DFT results

We ran DFT (PBE) on cubic Ba2ZrSnO6 [Fm-3m] (under biaxial strain of +1% in the (001) plane) and found that its crystallographic density Dx is 6.378 g/cm^3, its mean nearest-neighbor separation is 2.282 Å, its shortest Zr–neighbor distance in the first coordination shell is 2.097 Å, its longest Zr bond length in the first coordination shell is 2.126 Å and its out-of-plane strain normal to (001) is -0.605 %.
We ran DFT (r2SCAN) on orthorhombic TaAl [Cmmm] and found that its crystallographic density Dx is 10.43 g/cm^3, its mean nearest-neighbor separation is 2.817 Å, its a-axis lattice constant is 3.798 Å, its lattice parameter b is 4.161 Å, its unit-cell edge length c is 4.190 Å and its Ta-site bond length averaged over the 12 nearest neighbours is 2.866 Å.
We ran DFT (PBEsol) on B3AlP2As2 [Cm] and found that its crystallographic density Dx is 3.862 g/cm^3, its mean nearest-neighbor separation is 2.054 Å, its a-axis lattice constant is 11.42 Å, its lattice parameter b is 3.402 Å, its unit-cell edge length c is 6.086 Å and its conventional unit-cell parameter β is 99.49 °.
When tetragonal MnFePt [I4mm] is calculated with DFT (PBE), the crystallographic density Dx is 12.53 g/cm^3, the mean nearest-neighbor separation is 2.605 Å, the a-axis lattice constant is 2.716 Å, the unit-cell edge length c is 10.99 Å and the Pt-site bond length averaged over the 12 nearest neighbours is 2.705 Å.
We ran DFT (PBE) on tetragonal Pb2HfZrO6 [P4/mmm] and found that its crystallographic density Dx is 8.933 g/cm^3, its mean nearest-neighbor separation is 2.252 Å, its a-axis lattice constant is 4.169 Å, its unit-cell edge length c is 8.342 Å and its Zr-site bond length averaged over the 6 nearest neighbours is 2.090 Å.
When cubic Li3Ga [Fm-3m] is calculated with DFT (PBEsol), the crystallographic density Dx is 2.425 g/cm^3, the mean nearest-neighbor separation is 2.721 Å, the a-axis lattice constant is 6.283 Å and the Li-site bond length averaged over the 8 nearest neighbours is 2.721 Å.
We ran DFT (PBEsol) on cubic yttrium(III) hydride (under biaxial strain of +2.4% in the (001) plane) and found that its crystallographic density Dx is 4.553 g/cm^3, its mean nearest-neighbor separation is 2.218 Å, its shortest H–neighbor distance in the first coordination shell is 2.218 Å, its longest H bond length in the first coordination shell is 2.218 Å and its out-of-plane strain normal to (001) is -3.633 %. As measured, unstrained YH3 (hexagonal close-packed) has a density of 3.946 g/cm³ (X-ray density).
When tetragonal scandium orthoaluminate [I4/mcm] is calculated with DFT (PBEsol), the crystallographic density Dx is 4.267 g/cm^3, the mean nearest-neighbor separation is 1.909 Å, the a-axis lattice constant is 5.105 Å, the unit-cell edge length c is 7.164 Å and the Sc-site bond length averaged over the 4 nearest neighbours is 2.182 Å. In experiments on ScAlO3 (perovskite, Pnma), the density is 4.28 g/cm³.
We ran DFT (PBEsol) on α-quartz GeO2 [P3221] and found that its crystallographic density Dx is 4.245 g/cm^3, its a-axis lattice constant is 4.980 Å, its unit-cell edge length c is 5.716 Å and its shortest Ge–X distance (X any atom) is 1.769 Å. Experimentally, it has a density of 4.228 g/cm³ (hexagonal, α-quartz type) and a = 4.972, c = 5.684 Å (trigonal, C8 type).
We ran DFT (PBEsol) on AgBPb [P63/mmc] and found that its crystallographic density Dx is 9.633 g/cm^3, its mean nearest-neighbor separation is 2.556 Å, its a-axis lattice constant is 3.974 Å, its unit-cell edge length c is 8.214 Å and its Pb-site bond length averaged over the 3 nearest neighbours is 2.294 Å.
When tetragonal Sr3TiO5 [I4/mcm] is calculated with DFT (PBEsol), the crystallographic density Dx is 4.843 g/cm^3, the mean nearest-neighbor separation is 2.139 Å, the a-axis lattice constant is 6.852 Å, the unit-cell edge length c is 11.41 Å and the d_avg (Sr site to first-shell neighbours) is 2.729 Å.
When tetragonal RuCr2Pd [P4/mmm] is calculated with DFT (PBEsol), the crystallographic density Dx is 9.626 g/cm^3, the mean nearest-neighbor separation is 2.584 Å, the a-axis lattice constant is 3.040 Å, the unit-cell edge length c is 5.815 Å and the Cr-site bond length averaged over the 14 nearest neighbours is 2.767 Å.
We ran DFT (PBEsol) on L10 FeNi [P4/mmm] and found that its crystallographic density Dx is 8.816 g/cm^3, its mean nearest-neighbor separation is 2.474 Å, its a-axis lattice constant is 2.474 Å, its unit-cell edge length c is 3.526 Å and its Ni-site bond length averaged over the 12 nearest neighbours is 2.480 Å. When it is measured, a = 2.533, c = 3.582 Å (tetrataenite, tetraauricupride type, primitive tetragonal cell, Z=1). When FeNi (tetrataenite, P4/mmm) is measured, the density is 8.275 g/cm³ (calculated from cell).
When cubic As2Sn2O7 [Fd-3m] is calculated with DFT (r2SCAN), the crystallographic density Dx is 6.168 g/cm^3, the mean nearest-neighbor separation is 2.084 Å, the a-axis lattice constant is 10.24 Å and the As-site bond length averaged over the 8 nearest neighbours is 2.385 Å.
When triclinic Hf2TiNbO8 [P1] is calculated with DFT (PBEsol), the crystallographic density Dx is 8.060 g/cm^3, the mean nearest-neighbor separation is 2.027 Å, the a-axis lattice constant is 4.994 Å, the lattice parameter b is 5.079 Å, the unit-cell edge length c is 5.166 Å and the Nb-site bond length averaged over the 7 nearest neighbours is 2.073 Å.
When trigonal In2CoSn [P3m1] is calculated with DFT (PBE), the crystallographic density Dx is 7.576 g/cm^3, the mean nearest-neighbor separation is 2.812 Å, the a-axis lattice constant is 3.340 Å, the unit-cell edge length c is 9.241 Å and the Co-site bond length averaged over the 6 nearest neighbours is 2.648 Å.
When cubic SiSn [Pm-3m] is calculated with DFT (PBEsol), the crystallographic density Dx is 5.924 g/cm^3, the mean nearest-neighbor separation is 2.990 Å, the a-axis lattice constant is 3.452 Å and the shortest Sn–X distance (X any atom) is 2.990 Å.
We ran DFT (r2SCAN) on monoclinic Pb3Ta2O8 [C2] and found that its crystallographic density Dx is 9.250 g/cm^3, its mean nearest-neighbor separation is 1.991 Å, its a-axis lattice constant is 9.898 Å, its lattice parameter b is 5.951 Å, its unit-cell edge length c is 7.767 Å and its conventional unit-cell parameter β is 119.3 °.
We ran DFT (PBE) on wurtzite gallium(III) antimonide and found that its crystallographic density Dx is 5.302 g/cm^3, its mean nearest-neighbor separation is 2.687 Å, its a-axis lattice constant is 4.380 Å, its unit-cell edge length c is 7.220 Å and its Ga-site bond length averaged over the 4 nearest neighbours is 2.691 Å. When GaSb (F-43m) is measured, the density is 5.61 g/cm³ (300 K).
We ran DFT (PBEsol) on tetragonal ZrFeBC [P4mm] and found that its crystallographic density Dx is 6.679 g/cm^3, its mean nearest-neighbor separation is 1.844 Å, its a-axis lattice constant is 3.365 Å, its unit-cell edge length c is 7.460 Å and its d_avg (Zr site to first-shell neighbours) is 2.558 Å.
When tetragonal Hf2Co3Pt3B2 [P4mm] is calculated with DFT (PBE), the crystallographic density Dx is 14.07 g/cm^3, the mean nearest-neighbor separation is 2.178 Å, the a-axis lattice constant is 3.823 Å, the unit-cell edge length c is 9.206 Å and the d_avg (Co site to first-shell neighbours) is 1.920 Å.
When tetragonal WSeO6 [P4cc] is calculated with DFT (PBEsol), the crystallographic density Dx is 5.946 g/cm^3, the mean nearest-neighbor separation is 1.733 Å, the a-axis lattice constant is 4.985 Å, the unit-cell edge length c is 8.063 Å and the Se-site bond length averaged over the 5 nearest neighbours is 1.748 Å.
We ran DFT (PBEsol) on rock-salt PbSe [Fm-3m] and found that its crystallographic density Dx is 8.374 g/cm^3, its mean nearest-neighbor separation is 3.050 Å, its a-axis lattice constant is 6.100 Å and its Pb-site bond length averaged over the 6 nearest neighbours is 3.050 Å. In experiments on it, the density is 8.26 g/cm³ (rock salt) and a = 6.15 Å (NaCl type).
We ran rev-vdW-DF2 on TiMoSe2Te2 [P3m1] and found that its crystallographic density Dx is 6.529 g/cm^3, its mean nearest-neighbor separation is 2.622 Å, its a-axis lattice constant is 3.496 Å, its unit-cell edge length c is 13.38 Å and its Ti-site bond length averaged over the 6 nearest neighbours is 2.663 Å.
We ran DFT (PBEsol) on cubic AlGa3P4 [P-43m] (under biaxial strain of -1.5% in the (001) plane) and found that its crystallographic density Dx is 3.764 g/cm^3, its mean nearest-neighbor separation is 2.345 Å, its shortest P–neighbor distance in the first coordination shell is 2.344 Å, its longest P bond length in the first coordination shell is 2.348 Å and its out-of-plane strain normal to (001) is 1.372 %.
When hexagonal dimanganese antimonide [P-62m] is calculated with DFT (PBE), the crystallographic density Dx is 7.870 g/cm^3, the mean nearest-neighbor separation is 2.607 Å, the a-axis lattice constant is 6.914 Å, the unit-cell edge length c is 3.542 Å and the Sb-site bond length averaged over the 9 nearest neighbours is 2.671 Å. When Mn2Sb (P4/nmm) is measured, the density is 7 g/cm³.
When tetragonal titanium nickelide [P4/nmm] is calculated with DFT (PBEsol), the crystallographic density Dx is 6.728 g/cm^3, the mean nearest-neighbor separation is 2.475 Å, the a-axis lattice constant is 3.063 Å, the unit-cell edge length c is 5.606 Å and the Ni-site bond length averaged over the 9 nearest neighbours is 2.539 Å. In the lab, TiNi (phase not stated) shows a density of 6450 kg/m³.
We ran DFT (PBEsol) on trigonal Ga3AlSb4 [P3m1] and found that its crystallographic density Dx is 5.222 g/cm^3, its mean nearest-neighbor separation is 2.650 Å, its a-axis lattice constant is 4.320 Å, its unit-cell edge length c is 14.23 Å and its Sb-site bond length averaged over the 4 nearest neighbours is 2.653 Å.
When tetragonal PbZrO2Se [P4/mmm] is calculated with DFT (PBEsol), the crystallographic density Dx is 7.343 g/cm^3, the mean nearest-neighbor separation is 2.366 Å, the a-axis lattice constant is 4.133 Å, the unit-cell edge length c is 5.421 Å and the Pb-site bond length averaged over the 12 nearest neighbours is 3.246 Å.
We ran DFT (PBEsol) on tetragonal HfCoPtSi2 [I-4m2] and found that its crystallographic density Dx is 11.38 g/cm^3, its mean nearest-neighbor separation is 2.416 Å, its a-axis lattice constant is 3.777 Å, its unit-cell edge length c is 9.994 Å and its Pt-site bond length averaged over the 4 nearest neighbours is 2.333 Å.
When rhombohedral KLiNb2O6 [R3m] (70% unlike-species pairs, R3m ordering) is calculated with DFT (PBE), the crystallographic density Dx is 3.565 g/cm^3, the mean nearest-neighbor separation is 1.961 Å, the a-axis lattice constant is 5.754 Å and the unit-cell edge length c is 31.95 Å.
When tetragonal BaPd2Sb2 [P4/mmm] is calculated with DFT (r2SCAN), the crystallographic density Dx is 7.615 g/cm^3, the mean nearest-neighbor separation is 2.897 Å, the a-axis lattice constant is 4.554 Å, the unit-cell edge length c is 6.242 Å and the Sb-site bond length averaged over the 5 nearest neighbours is 2.768 Å.